First-principles data

Crystal, Case, Theory, Remark, "Ideal coercive field from the steepest point of the switching energy profile, forward [MV/cm]", "Intrinsic switching field from the maximum slope of the energy path, backward [MV/cm]"
polar orthorhombic (Pca21) Hf0.5Zr0.5O2 with Ti on 9.38% of the cation sites, "stress-free, one quasi-random Zr15Hf14Ti3O64 cell, uniform polarization reversal through the tetragonal structure", r²SCAN, the same calculation in r2SCAN+rVV10 missed its lab check; real films switch at far lower fields, 8.9, 13.3
wurtzite-phase AlN in which 4.17% vacancies on the cation sublattice are compensated by 4.17% vacancies on the nitrogen sublattice, "stress-free Al46N46 supercell, coherent polarization reversal via the layered hexagonal structure", DFT-LDA, the same calculation in r2SCAN+rVV10 missed its lab check; real films switch at far lower fields, 22.8, 22.8
Te-alloyed polar Pca2₁ ZrO2 with Te on 12.5% of cation sites, "at zero stress, one Zr28Te4O64 SQS realization, spatially uniform switching, roles of polar and spacer layers exchanged", r²SCAN, the same calculation in r2SCAN+rVV10 missed its lab check; real films switch at far lower fields, 21.7, 20.6
wurtzite Al0.67Sc0.33N with Ga on 8.33% of the cation sites, "(0001) film at -2% biaxial strain, one quasi-random Al28Sc16Ga4N48 cell, uniform polarization reversal through the layered hexagonal structure", DFT-LDA, the same calculation in r2SCAN+rVV10 missed its lab check; real films switch at far lower fields, 29.0, 29.2